1. FeSi-type OsSi, temperature: 300, mass of: Si, mass: 72.6: Boltzmann equation in r2SCAN, with Si's mass set to 72.6 wave-like tunneling fraction of the lattice thermal conductivity at 300 K from the Boltzmann transport equation in r2SCAN with the mass of one element altered 0.80 %, four-phonon scattering fraction for heat-carrying modes at 300 K from the Boltzmann transport equation with r2SCAN and an altered atomic mass for one element 3.8 %, phonon mean free path at 50% cumulative lattice thermal conductivity at 300 K (BTE, r2SCAN, one element's mass changed) 43.1 nm, lattice thermal conductivity along the a axis at 300 K from the Boltzmann transport equation in r2SCAN with the atomic mass of one element changed 11.91 W/(m·K), phonon thermal conductivity along the b axis at T = 300 K from r²SCAN Boltzmann transport calculations with the mass of one atomic species modified 11.91 W/(m·K), κL along c at 300 K (r2SCAN BTE, mass of one atomic species changed) 11.91 W/(m·K)
2. monoclinic UCd₂O₅ (C2/c), temperature: 300, mass of: Cd, mass: 40.1: Boltzmann equation in r2SCAN, with Cd's mass set to 40.1 wave-like tunneling fraction of the lattice thermal conductivity at 300 K from the Boltzmann transport equation in r2SCAN with the mass of one element altered 29.56 %, four-phonon scattering fraction for heat-carrying modes at 300 K from the Boltzmann transport equation with r2SCAN and an altered atomic mass for one element 21.9 %, phonon mean free path at 50% cumulative lattice thermal conductivity at 300 K (BTE, r2SCAN, one element's mass changed) 4.6 nm, lattice thermal conductivity along the a axis at 300 K from the Boltzmann transport equation in r2SCAN with the atomic mass of one element changed 2.29 W/(m·K), phonon thermal conductivity along the b axis at T = 300 K from r²SCAN Boltzmann transport calculations with the mass of one atomic species modified 1.66 W/(m·K), κL along c at 300 K (r2SCAN BTE, mass of one atomic species changed) 1.56 W/(m·K)
3. monoclinic In₃YN₄ (Cm), temperature: 300, mass of: N, mass: 23.1: Boltzmann equation in r2SCAN, with N's mass set to 23.1 wave-like tunneling fraction of the lattice thermal conductivity at 300 K from the Boltzmann transport equation in r2SCAN with the mass of one element altered 0.00 %, four-phonon scattering fraction for heat-carrying modes at 300 K from the Boltzmann transport equation with r2SCAN and an altered atomic mass for one element 7.0 %, phonon mean free path at 50% cumulative lattice thermal conductivity at 300 K (BTE, r2SCAN, one element's mass changed) 108.2 nm, lattice thermal conductivity along the a axis at 300 K from the Boltzmann transport equation in r2SCAN with the atomic mass of one element changed 40.98 W/(m·K), phonon thermal conductivity along the b axis at T = 300 K from r²SCAN Boltzmann transport calculations with the mass of one atomic species modified 48.32 W/(m·K), κL along c at 300 K (r2SCAN BTE, mass of one atomic species changed) 36.38 W/(m·K)
4. rhombohedral InNaS₂ (R3̄m), temperature: 300, mass of: Na, mass: 85.0: Boltzmann equation in r2SCAN, with Na's mass set to 85 wave-like tunneling fraction of the lattice thermal conductivity at 300 K from the Boltzmann transport equation in r2SCAN with the mass of one element altered 6.33 %, four-phonon scattering fraction for heat-carrying modes at 300 K from the Boltzmann transport equation with r2SCAN and an altered atomic mass for one element 12.4 %, phonon mean free path at 50% cumulative lattice thermal conductivity at 300 K (BTE, r2SCAN, one element's mass changed) 17.9 nm, lattice thermal conductivity along the a axis at 300 K from the Boltzmann transport equation in r2SCAN with the atomic mass of one element changed 2.93 W/(m·K), phonon thermal conductivity along the b axis at T = 300 K from r²SCAN Boltzmann transport calculations with the mass of one atomic species modified 2.93 W/(m·K), κL along c at 300 K (r2SCAN BTE, mass of one atomic species changed) 1.86 W/(m·K)
5. tetragonal Al₂SiS (I4̄2d), temperature: 300, mass of: S, mass: 79.0: Boltzmann equation in r2SCAN, with S's mass set to 79 wave-like tunneling fraction of the lattice thermal conductivity at 300 K from the Boltzmann transport equation in r2SCAN with the mass of one element altered 0.78 %, four-phonon scattering fraction for heat-carrying modes at 300 K from the Boltzmann transport equation with r2SCAN and an altered atomic mass for one element 7.5 %, phonon mean free path at 50% cumulative lattice thermal conductivity at 300 K (BTE, r2SCAN, one element's mass changed) 98.9 nm, lattice thermal conductivity along the a axis at 300 K from the Boltzmann transport equation in r2SCAN with the atomic mass of one element changed 20.25 W/(m·K), phonon thermal conductivity along the b axis at T = 300 K from r²SCAN Boltzmann transport calculations with the mass of one atomic species modified 20.25 W/(m·K), κL along c at 300 K (r2SCAN BTE, mass of one atomic species changed) 19.01 W/(m·K)
6. monoclinic BiBO₃ (P2₁/c), temperature: 300, mass of: Bi, mass: 108.2: Boltzmann equation in r2SCAN, with Bi's mass set to 108.2 wave-like tunneling fraction of the lattice thermal conductivity at 300 K from the Boltzmann transport equation in r2SCAN with the mass of one element altered 20.50 %, four-phonon scattering fraction for heat-carrying modes at 300 K from the Boltzmann transport equation with r2SCAN and an altered atomic mass for one element 15.9 %, phonon mean free path at 50% cumulative lattice thermal conductivity at 300 K (BTE, r2SCAN, one element's mass changed) 8.1 nm, lattice thermal conductivity along the a axis at 300 K from the Boltzmann transport equation in r2SCAN with the atomic mass of one element changed 2.14 W/(m·K), phonon thermal conductivity along the b axis at T = 300 K from r²SCAN Boltzmann transport calculations with the mass of one atomic species modified 2.25 W/(m·K), κL along c at 300 K (r2SCAN BTE, mass of one atomic species changed) 2.41 W/(m·K)
7. tetragonal InZn₂CuSe₄ (I4̄2m), temperature: 300, grain: 20, mass of: In, mass: 65.4: Boltzmann equation in r2SCAN, with In's mass set to 65.4 wave-like tunneling fraction of the lattice thermal conductivity at 300 K from the Boltzmann transport equation in r2SCAN with the mass of one element altered 2.01 %, four-phonon scattering fraction for heat-carrying modes at 300 K from the Boltzmann transport equation with r2SCAN and an altered atomic mass for one element 14.6 %, phonon mean free path at 50% cumulative lattice thermal conductivity at 300 K (BTE, r2SCAN, one element's mass changed) 132.4 nm, lattice thermal conductivity along the a axis at 300 K from the Boltzmann transport equation in r2SCAN with the atomic mass of one element changed 8.34 W/(m·K), phonon thermal conductivity along the b axis at T = 300 K from r²SCAN Boltzmann transport calculations with the mass of one atomic species modified 8.34 W/(m·K), κL along c at 300 K (r2SCAN BTE, mass of one atomic species changed) 8.46 W/(m·K)
8. tetragonal PrAsO₄ (I4₁/amd), temperature: 300, mass of: Pr, mass: 209.0: Boltzmann equation in r2SCAN, with Pr's mass set to 209 wave-like tunneling fraction of the lattice thermal conductivity at 300 K from the Boltzmann transport equation in r2SCAN with the mass of one element altered 2.00 %, four-phonon scattering fraction for heat-carrying modes at 300 K from the Boltzmann transport equation with r2SCAN and an altered atomic mass for one element 6.0 %, phonon mean free path at 50% cumulative lattice thermal conductivity at 300 K (BTE, r2SCAN, one element's mass changed) 59.7 nm, lattice thermal conductivity along the a axis at 300 K from the Boltzmann transport equation in r2SCAN with the atomic mass of one element changed 9.50 W/(m·K), phonon thermal conductivity along the b axis at T = 300 K from r²SCAN Boltzmann transport calculations with the mass of one atomic species modified 9.50 W/(m·K), κL along c at 300 K (r2SCAN BTE, mass of one atomic species changed) 12.49 W/(m·K)
9. Ga2GeS (I-42d), temperature: 300, mass of: S, mass: 79.0: Boltzmann equation in r2SCAN+rVV10, with S's mass set to 79 wave-like tunneling fraction of the lattice thermal conductivity at 300 K from the Boltzmann transport equation in r2SCAN with the mass of one element altered 1.79 %, four-phonon scattering fraction for heat-carrying modes at 300 K from the Boltzmann transport equation with r2SCAN and an altered atomic mass for one element 8.8 %, phonon mean free path at 50% cumulative lattice thermal conductivity at 300 K (BTE, r2SCAN, one element's mass changed) 85.8 nm, lattice thermal conductivity along the a axis at 300 K from the Boltzmann transport equation in r2SCAN with the atomic mass of one element changed 10.68 W/(m·K), phonon thermal conductivity along the b axis at T = 300 K from r²SCAN Boltzmann transport calculations with the mass of one atomic species modified 10.68 W/(m·K), κL along c at 300 K (r2SCAN BTE, mass of one atomic species changed) 10.14 W/(m·K)
10. orthorhombic ZnSiN₂ (Pna2₁), temperature: 300, mass of: Si, mass: 72.6: Boltzmann equation in r2SCAN, with Si's mass set to 72.6 wave-like tunneling fraction of the lattice thermal conductivity at 300 K from the Boltzmann transport equation in r2SCAN with the mass of one element altered 0.00 %, four-phonon scattering fraction for heat-carrying modes at 300 K from the Boltzmann transport equation with r2SCAN and an altered atomic mass for one element 3.0 %, phonon mean free path at 50% cumulative lattice thermal conductivity at 300 K (BTE, r2SCAN, one element's mass changed) 488.6 nm, lattice thermal conductivity along the a axis at 300 K from the Boltzmann transport equation in r2SCAN with the atomic mass of one element changed 54.28 W/(m·K), phonon thermal conductivity along the b axis at T = 300 K from r²SCAN Boltzmann transport calculations with the mass of one atomic species modified 58.36 W/(m·K), κL along c at 300 K (r2SCAN BTE, mass of one atomic species changed) 64.06 W/(m·K)
11. tetragonal Sn₂ZnBeAs₄ (I4̄), temperature: 300, mass of: Sn, mass: 207.2: Boltzmann equation in r2SCAN, with Sn's mass set to 207.2 wave-like tunneling fraction of the lattice thermal conductivity at 300 K from the Boltzmann transport equation in r2SCAN with the mass of one element altered 0.30 %, four-phonon scattering fraction for heat-carrying modes at 300 K from the Boltzmann transport equation with r2SCAN and an altered atomic mass for one element 9.0 %, phonon mean free path at 50% cumulative lattice thermal conductivity at 300 K (BTE, r2SCAN, one element's mass changed) 216.2 nm, lattice thermal conductivity along the a axis at 300 K from the Boltzmann transport equation in r2SCAN with the atomic mass of one element changed 14.98 W/(m·K), phonon thermal conductivity along the b axis at T = 300 K from r²SCAN Boltzmann transport calculations with the mass of one atomic species modified 14.98 W/(m·K), κL along c at 300 K (r2SCAN BTE, mass of one atomic species changed) 12.81 W/(m·K)
12. cubic Sr₄SiP₄ (P4̄3n), temperature: 300, mass of: Sr, mass: 137.3: Boltzmann equation in r2SCAN+rVV10, with Sr's mass set to 137.3 wave-like tunneling fraction of the lattice thermal conductivity at 300 K from the Boltzmann transport equation in r2SCAN with the mass of one element altered 8.46 %, four-phonon scattering fraction for heat-carrying modes at 300 K from the Boltzmann transport equation with r2SCAN and an altered atomic mass for one element 5.0 %, phonon mean free path at 50% cumulative lattice thermal conductivity at 300 K (BTE, r2SCAN, one element's mass changed) 156.7 nm, lattice thermal conductivity along the a axis at 300 K from the Boltzmann transport equation in r2SCAN with the atomic mass of one element changed 4.43 W/(m·K), phonon thermal conductivity along the b axis at T = 300 K from r²SCAN Boltzmann transport calculations with the mass of one atomic species modified 4.43 W/(m·K), κL along c at 300 K (r2SCAN BTE, mass of one atomic species changed) 4.43 W/(m·K)
13. rhombohedral In₄HgP₄S (R3m), temperature: 300, mass of: Hg, mass: 114.8: Boltzmann equation in r2SCAN, with Hg's mass set to 114.8 wave-like tunneling fraction of the lattice thermal conductivity at 300 K from the Boltzmann transport equation in r2SCAN with the mass of one element altered 1.62 %, four-phonon scattering fraction for heat-carrying modes at 300 K from the Boltzmann transport equation with r2SCAN and an altered atomic mass for one element 26.9 %, phonon mean free path at 50% cumulative lattice thermal conductivity at 300 K (BTE, r2SCAN, one element's mass changed) 32.1 nm, lattice thermal conductivity along the a axis at 300 K from the Boltzmann transport equation in r2SCAN with the atomic mass of one element changed 6.30 W/(m·K), phonon thermal conductivity along the b axis at T = 300 K from r²SCAN Boltzmann transport calculations with the mass of one atomic species modified 6.30 W/(m·K), κL along c at 300 K (r2SCAN BTE, mass of one atomic species changed) 2.16 W/(m·K)
14. trigonal Nd₂GeI₂ (P3̄m1), temperature: 300, mass of: I, mass: 79.9: Boltzmann equation in r2SCAN+rVV10, with I's mass set to 79.9 wave-like tunneling fraction of the lattice thermal conductivity at 300 K from the Boltzmann transport equation in r2SCAN with the mass of one element altered 0.93 %, four-phonon scattering fraction for heat-carrying modes at 300 K from the Boltzmann transport equation with r2SCAN and an altered atomic mass for one element 9.7 %, phonon mean free path at 50% cumulative lattice thermal conductivity at 300 K (BTE, r2SCAN, one element's mass changed) 38.3 nm, lattice thermal conductivity along the a axis at 300 K from the Boltzmann transport equation in r2SCAN with the atomic mass of one element changed 7.46 W/(m·K), phonon thermal conductivity along the b axis at T = 300 K from r²SCAN Boltzmann transport calculations with the mass of one atomic species modified 7.46 W/(m·K), κL along c at 300 K (r2SCAN BTE, mass of one atomic species changed) 1.00 W/(m·K)
15. orthorhombic Bi₂SiO₅ (Cmc2₁), temperature: 300, mass of: Si, mass: 72.6: Boltzmann equation in r2SCAN, with Si's mass set to 72.6 wave-like tunneling fraction of the lattice thermal conductivity at 300 K from the Boltzmann transport equation in r2SCAN with the mass of one element altered 23.86 %, four-phonon scattering fraction for heat-carrying modes at 300 K from the Boltzmann transport equation with r2SCAN and an altered atomic mass for one element 20.2 %, phonon mean free path at 50% cumulative lattice thermal conductivity at 300 K (BTE, r2SCAN, one element's mass changed) 3.9 nm, lattice thermal conductivity along the a axis at 300 K from the Boltzmann transport equation in r2SCAN with the atomic mass of one element changed 1.13 W/(m·K), phonon thermal conductivity along the b axis at T = 300 K from r²SCAN Boltzmann transport calculations with the mass of one atomic species modified 1.61 W/(m·K), κL along c at 300 K (r2SCAN BTE, mass of one atomic species changed) 2.84 W/(m·K)
16. rhombohedral AlGaSb₂ (R3m), temperature: 300, mass of: Sb, mass: 74.9: Boltzmann equation in r2SCAN, with Sb's mass set to 74.9 wave-like tunneling fraction of the lattice thermal conductivity at 300 K from the Boltzmann transport equation in r2SCAN with the mass of one element altered 0.17 %, four-phonon scattering fraction for heat-carrying modes at 300 K from the Boltzmann transport equation with r2SCAN and an altered atomic mass for one element 11.9 %, phonon mean free path at 50% cumulative lattice thermal conductivity at 300 K (BTE, r2SCAN, one element's mass changed) 247.4 nm, lattice thermal conductivity along the a axis at 300 K from the Boltzmann transport equation in r2SCAN with the atomic mass of one element changed 33.86 W/(m·K), phonon thermal conductivity along the b axis at T = 300 K from r²SCAN Boltzmann transport calculations with the mass of one atomic species modified 33.86 W/(m·K), κL along c at 300 K (r2SCAN BTE, mass of one atomic species changed) 27.74 W/(m·K)
17. scheelite-type NaTcO4 (I41/a), temperature: 300, mass of: Na, mass: 107.9: Boltzmann equation in r2SCAN, with Na's mass set to 107.9 wave-like tunneling fraction of the lattice thermal conductivity at 300 K from the Boltzmann transport equation in r2SCAN with the mass of one element altered 27.08 %, four-phonon scattering fraction for heat-carrying modes at 300 K from the Boltzmann transport equation with r2SCAN and an altered atomic mass for one element 28.6 %, phonon mean free path at 50% cumulative lattice thermal conductivity at 300 K (BTE, r2SCAN, one element's mass changed) 1.8 nm, lattice thermal conductivity along the a axis at 300 K from the Boltzmann transport equation in r2SCAN with the atomic mass of one element changed 0.84 W/(m·K), phonon thermal conductivity along the b axis at T = 300 K from r²SCAN Boltzmann transport calculations with the mass of one atomic species modified 0.84 W/(m·K), κL along c at 300 K (r2SCAN BTE, mass of one atomic species changed) 0.72 W/(m·K)
18. trigonal Cd₂SeS (P3m1), temperature: 300, mass of: Se, mass: 127.6: Boltzmann equation in r2SCAN+rVV10, with Se's mass set to 127.6 wave-like tunneling fraction of the lattice thermal conductivity at 300 K from the Boltzmann transport equation in r2SCAN with the mass of one element altered 1.12 %, four-phonon scattering fraction for heat-carrying modes at 300 K from the Boltzmann transport equation with r2SCAN and an altered atomic mass for one element 29.8 %, phonon mean free path at 50% cumulative lattice thermal conductivity at 300 K (BTE, r2SCAN, one element's mass changed) 71.7 nm, lattice thermal conductivity along the a axis at 300 K from the Boltzmann transport equation in r2SCAN with the atomic mass of one element changed 5.21 W/(m·K), phonon thermal conductivity along the b axis at T = 300 K from r²SCAN Boltzmann transport calculations with the mass of one atomic species modified 5.21 W/(m·K), κL along c at 300 K (r2SCAN BTE, mass of one atomic species changed) 4.36 W/(m·K)
19. monoclinic BeYKF₆ (P2₁/m), temperature: 300, mass of: K, mass: 9.8: Boltzmann equation in r2SCAN, with K's mass set to 9.8 wave-like tunneling fraction of the lattice thermal conductivity at 300 K from the Boltzmann transport equation in r2SCAN with the mass of one element altered 38.04 %, four-phonon scattering fraction for heat-carrying modes at 300 K from the Boltzmann transport equation with r2SCAN and an altered atomic mass for one element 29.7 %, phonon mean free path at 50% cumulative lattice thermal conductivity at 300 K (BTE, r2SCAN, one element's mass changed) 2.4 nm, lattice thermal conductivity along the a axis at 300 K from the Boltzmann transport equation in r2SCAN with the atomic mass of one element changed 1.35 W/(m·K), phonon thermal conductivity along the b axis at T = 300 K from r²SCAN Boltzmann transport calculations with the mass of one atomic species modified 1.73 W/(m·K), κL along c at 300 K (r2SCAN BTE, mass of one atomic species changed) 1.10 W/(m·K)
20. tetragonal Al₂GeSe (I4̄2d), temperature: 300, mass of: Al, mass: 7.0: Boltzmann equation in r2SCAN, with Al's mass set to 7 wave-like tunneling fraction of the lattice thermal conductivity at 300 K from the Boltzmann transport equation in r2SCAN with the mass of one element altered 0.69 %, four-phonon scattering fraction for heat-carrying modes at 300 K from the Boltzmann transport equation with r2SCAN and an altered atomic mass for one element 7.4 %, phonon mean free path at 50% cumulative lattice thermal conductivity at 300 K (BTE, r2SCAN, one element's mass changed) 202.5 nm, lattice thermal conductivity along the a axis at 300 K from the Boltzmann transport equation in r2SCAN with the atomic mass of one element changed 36.77 W/(m·K), phonon thermal conductivity along the b axis at T = 300 K from r²SCAN Boltzmann transport calculations with the mass of one atomic species modified 36.77 W/(m·K), κL along c at 300 K (r2SCAN BTE, mass of one atomic species changed) 32.22 W/(m·K)
21. clinopyroxene ZnSiO₃ (C2/c), temperature: 300, mass of: Zn, mass: 24.3: Boltzmann equation in r2SCAN, with Zn's mass set to 24.3 wave-like tunneling fraction of the lattice thermal conductivity at 300 K from the Boltzmann transport equation in r2SCAN with the mass of one element altered 16.62 %, four-phonon scattering fraction for heat-carrying modes at 300 K from the Boltzmann transport equation with r2SCAN and an altered atomic mass for one element 17.7 %, phonon mean free path at 50% cumulative lattice thermal conductivity at 300 K (BTE, r2SCAN, one element's mass changed) 9.2 nm, lattice thermal conductivity along the a axis at 300 K from the Boltzmann transport equation in r2SCAN with the atomic mass of one element changed 2.98 W/(m·K), phonon thermal conductivity along the b axis at T = 300 K from r²SCAN Boltzmann transport calculations with the mass of one atomic species modified 2.61 W/(m·K), κL along c at 300 K (r2SCAN BTE, mass of one atomic species changed) 6.34 W/(m·K)
22. MgHgTe2 (R3m), temperature: 300, mass of: Mg, mass: 200.6: Boltzmann equation in r2SCAN, with Mg's mass set to 200.6 wave-like tunneling fraction of the lattice thermal conductivity at 300 K from the Boltzmann transport equation in r2SCAN with the mass of one element altered 3.72 %, four-phonon scattering fraction for heat-carrying modes at 300 K from the Boltzmann transport equation with r2SCAN and an altered atomic mass for one element 42.1 %, phonon mean free path at 50% cumulative lattice thermal conductivity at 300 K (BTE, r2SCAN, one element's mass changed) 43.5 nm, lattice thermal conductivity along the a axis at 300 K from the Boltzmann transport equation in r2SCAN with the atomic mass of one element changed 1.77 W/(m·K), phonon thermal conductivity along the b axis at T = 300 K from r²SCAN Boltzmann transport calculations with the mass of one atomic species modified 1.77 W/(m·K), κL along c at 300 K (r2SCAN BTE, mass of one atomic species changed) 1.62 W/(m·K)
23. PrZnSbO (P4/nmm), temperature: 300, mass of: Zn, mass: 140.0: Boltzmann equation in r2SCAN+rVV10, with Zn's mass set to 140 wave-like tunneling fraction of the lattice thermal conductivity at 300 K from the Boltzmann transport equation in r2SCAN with the mass of one element altered 3.45 %, four-phonon scattering fraction for heat-carrying modes at 300 K from the Boltzmann transport equation with r2SCAN and an altered atomic mass for one element 12.7 %, phonon mean free path at 50% cumulative lattice thermal conductivity at 300 K (BTE, r2SCAN, one element's mass changed) 9.1 nm, lattice thermal conductivity along the a axis at 300 K from the Boltzmann transport equation in r2SCAN with the atomic mass of one element changed 3.90 W/(m·K), phonon thermal conductivity along the b axis at T = 300 K from r²SCAN Boltzmann transport calculations with the mass of one atomic species modified 3.90 W/(m·K), κL along c at 300 K (r2SCAN BTE, mass of one atomic species changed) 1.81 W/(m·K)
24. hexagonal Sr₃BO₃P (P6₃/mmc), temperature: 300, mass of: P, mass: 74.9: Boltzmann equation in r2SCAN, with P's mass set to 74.9 wave-like tunneling fraction of the lattice thermal conductivity at 300 K from the Boltzmann transport equation in r2SCAN with the mass of one element altered 5.90 %, four-phonon scattering fraction for heat-carrying modes at 300 K from the Boltzmann transport equation with r2SCAN and an altered atomic mass for one element 8.5 %, phonon mean free path at 50% cumulative lattice thermal conductivity at 300 K (BTE, r2SCAN, one element's mass changed) 20.3 nm, lattice thermal conductivity along the a axis at 300 K from the Boltzmann transport equation in r2SCAN with the atomic mass of one element changed 2.79 W/(m·K), phonon thermal conductivity along the b axis at T = 300 K from r²SCAN Boltzmann transport calculations with the mass of one atomic species modified 2.79 W/(m·K), κL along c at 300 K (r2SCAN BTE, mass of one atomic species changed) 2.56 W/(m·K)